Within PBEsol, Ni2Cu4Sn7Sb in Pm is found to have a ΔH_f of -0.09 eV atom⁻¹.